First-principles data

Crystal  Symmetry  Case  measured  Functional  Remark  Result
tetragonal AlRh2Np2  No. 127  -  -  GGA-PBEsol  -  bulk modulus 134 GPa
cubic Ir2Ta  No. 227  -  -  BLYP  -  D(E) averaged from about 0.2 eV below to about 0.2 eV above EF 1.212 states/eV per atom
Hf5Co  Cmmm  -  -  r²SCAN  -  V/N 20.0 Å³ per atom
orthorhombic AlGaZn2La  No. 44  -  -  HSE  -  D(E) averaged from about 0.2 eV below to about 0.2 eV above EF 0.231 states/eV per atom
rhombohedral Ga2Co3Ge2  No. 166  -  -  PET-OMat-S (machine-learned potential)  -  G_VRH 68.16 GPa; aggregate Young's modulus Y (VRH) 177.9 GPa; elastic tensor component C11 251.4 GPa; elastic tensor component C12 120.0 GPa; elastic tensor component C13 96.70 GPa; elastic tensor component C33 238.9 GPa
MgCd3O4  Cmmm  Imma order  -  LDA  doubtful: it includes the strain energy of another functional's geometry  E − E(Cmmm ordering) 0.008 meV/atom
monoclinic Ru2La3Ge3  No. 12  -  -  HSE03  -  calculated E_gap 0.00 eV
rhombohedral Rh3Zr2Y2  No. 166  -  -  GGA-PBEsol  -  E_form -0.71 eV/atom
hexagonal Cu6TaTi2  No. 191  4.5 GPa  -  SCAN+rVV10  -  V/N 12.6 Å³ per atom
rhombohedral ZnHgO2  No. 166  -2.4% (10-10) biaxial strain  -  HSE  doubtful: a label or description may not fit the structure that was computed  lattice constant a 3.269 Å; c-axis length 17.73 Å; density 9.460 g/cm^3; avg. NN distance rNN 2.000 Å; smallest first-neighbour distance of mercury 1.964 Å; largest Hg–ligand distance in the first coordination shell 1.964 Å
tetragonal W2Zr3  No. 139  ε = +1.6% along [001], all other strain components zero  -  r²SCAN  -  D(E) averaged from about 0.2 eV below to about 0.2 eV above EF 1.390 states/eV per atom; strain-induced change in total energy 2.121 meV/atom; uniaxial normal stress (compression negative) 2.073 GPa
MnRu3Al2  P4/mmm  -  -  GGA-PBEsol  not the ground state  V/N 13.0 Å³ per atom
cubic Ga3AlAu4Zr4  No. 215  under uniaxial strain of +2% in the [001] direction  -  PET-OMat-S (machine-learned potential)  -  V/N 21.0 Å³ per atom
monoclinic WMg3N4  No. 12  -  -  HSE  -  calculated E_gap 2.99 eV
MgZnO2  R-3m  -  -  r²SCAN  -  V/N 9.5 Å³ per atom
Hf2Zr2RuRh3  P1  -  -  r²SCAN  -  V/N 17.7 Å³ per atom
NbCoNiAl  F-43m  -  -  GGA-PBEsol  -  VRH Poisson's ratio 0.389; longitudinal sound speed in the polycrystalline material 5.920 km s⁻¹; transverse elastic wave velocity in the polycrystal 2.527 km s⁻¹; Debye temperature ΘD from the average sound velocity 363.1 K
tetragonal SnZnAg2S4  No. 112  -  SnZnAg2S4 (pirquitasite, I-4): density = 4.822 g/cm³ (calculated from X-ray cell, X-ray diffraction)  r²SCAN  -  lattice constant a 5.803 Å; c-axis length 10.89 Å; density 4.781 g/cm^3; avg. NN distance rNN 2.411 Å
tetragonal CoIr9Ru2  No. 123  -0.5% (100) biaxial strain  -  PBEsol+DMFT  -  largest long-lived d-shell local moment in the paramagnetic state 0.344 μ_B; largest instantaneous d-shell moment m_inst 1.559 μ_B; quasi-particle mass in units of the bare band mass 1.131
monoclinic W8Ta2Ti  No. 12  -  -  rev-vdW-DF2  -  calculated E_gap 0.00 eV
monoclinic Pb3As2O8  No. 12  -  -  HSE  -  calculated E_gap 4.47 eV
hexagonal BiLi  No. 194  -  -  GGA-PBEsol  -  E_form -0.21 eV/atom
orthorhombic Al10IrCu  No. 47  -  -  r²SCAN  -  largest Cu–ligand distance in the first coordination shell 2.843 Å
trigonal Zr2HfSe6  No. 163  -1% (0001) biaxial strain  -  rev-vdW-DF2  -  V/N 24.6 Å³ per atom